DFT results

formula, space group, theory, remark, result
Sr8RhAu2 intermetallic, C2/m, r²SCAN, -, stiffness coefficient c11 39.2 GPa; stiffness coefficient c12 16.9 GPa; stiffness coefficient c13 15.5 GPa; stiffness coefficient c22 34.1 GPa; stiffness coefficient c23 15.8 GPa; stiffness coefficient c33 33.4 GPa
FeNi4 intermetallic, I4/m, r²SCAN, -, stiffness coefficient c16 -36.9 GPa
AgGeO(AsO4), C2/c, r²SCAN, -, stiffness coefficient c44 15.8 GPa; stiffness coefficient c55 84.7 GPa; stiffness coefficient c66 40.9 GPa; stiffness coefficient c15 23.3 GPa; stiffness coefficient c25 5.4 GPa; stiffness coefficient c35 -20.4 GPa
ScZr2Ni4Ge2Si2, Immm, r²SCAN, -, stiffness coefficient c11 299 GPa; stiffness coefficient c12 109 GPa; stiffness coefficient c13 90.3 GPa; stiffness coefficient c22 276 GPa; stiffness coefficient c23 82.6 GPa; stiffness coefficient c33 312 GPa
lanthanum palladium arsenide (LaPd5As), P4/mmm, r²SCAN, -, stiffness coefficient c11 171 GPa; stiffness coefficient c12 121 GPa; stiffness coefficient c13 99.3 GPa; stiffness coefficient c33 183 GPa; stiffness coefficient c44 28.9 GPa; stiffness coefficient c66 40.3 GPa
In7Ga3Sn2 intermetallic, P2/m, r²SCAN, elastically unstable, stiffness coefficient c11 38.8 GPa; stiffness coefficient c12 25.9 GPa; stiffness coefficient c13 35.0 GPa; stiffness coefficient c22 46.2 GPa; stiffness coefficient c23 36.7 GPa; stiffness coefficient c33 50.9 GPa
calcium gold tin selenide (CaAu2SnSe4), I222, r2SCAN+rVV10, elastically unstable, stiffness coefficient c44 0.5 GPa; stiffness coefficient c55 17.9 GPa; stiffness coefficient c66 -4.0 GPa
calcium indium ruthenium oxide (Ca2InRuO6), P21/c, r²SCAN, -, stiffness coefficient c11 243 GPa; stiffness coefficient c12 130 GPa; stiffness coefficient c13 103 GPa; stiffness coefficient c22 281 GPa; stiffness coefficient c23 107 GPa; stiffness coefficient c33 270 GPa